Computed values

DFT-PBEsol gives Cr2MoVN4 (P3m1) (+1.6% biaxial strain in the (0001) plane) a density of states within about 0.2 eV of the Fermi level of 0.553 states/eV per atom, an energy relative to the unstrained cell of 9.713 meV/atom and a mean in-plane stress, positive in tension of 11.17 GPa.
hybrid DFT (HSE06) gives GaNiRu$_{2}$ (P4/mmm, No. 123) a density of states within about 0.2 eV of the Fermi level of 0.547 states/eV per atom, a mean Fermi velocity of 5.473 10⁵ m/s, a shear modulus (Hill average) of 130.9 GPa, a Young's modulus (Hill average) of 336.1 GPa, an elastic constant C11 of 471.0 GPa and an elastic constant C12 of 83.95 GPa.
hybrid DFT (HSE06) gives Cu$_{2}$AgTa (I4/mmm, No. 139) (keeping the TaRuCu$_{2}$ lattice) a density of states within about 0.2 eV of the Fermi level of 0.534 states/eV per atom and a mean Fermi velocity of 4.444 10⁵ m/s.
WC gives SnCuRh$_{2}$ (Fm-3m, No. 225) (keeping the Rh$_{2}$CuGe lattice) a density of states within about 0.2 eV of the Fermi level of 0.350 states/eV per atom and a mean Fermi velocity of 5.652 10⁵ m/s.
LAK gives GeC (P-6m2, No. 187) a density of states within about 0.2 eV of the Fermi level of 0.329 states/eV per atom, a mean Fermi velocity of 10.45 10⁵ m/s and an energy relative to the R3m structure of 1419 meV/atom.
DFT-PBEsol predicts that Ga$_{2}$CoNb (P4/mmm, No. 123) has a density of states within about 0.2 eV of the Fermi level of 0.525 states/eV per atom, a mean Fermi velocity of 4.057 10⁵ m/s, a spin polarisation near the Fermi level of 16.94 % and a largest spin moment on one atom of 0.349 μB.
r2SCAN+D4 predicts that InCuBa$_{2}$ (Fm-3m, No. 225) has a density of states within about 0.2 eV of the Fermi level of 0.889 states/eV per atom and a mean Fermi velocity of 3.848 10⁵ m/s.
hybrid DFT (HSE06) predicts that NiPtCo$_{4}$ (P6/mmm, No. 191) (at a pressure of 6 GPa) has a density of states within about 0.2 eV of the Fermi level of 0.341 states/eV per atom, a spin polarisation near the Fermi level of -38.66 % and a largest spin moment on one atom of 2.219 μB.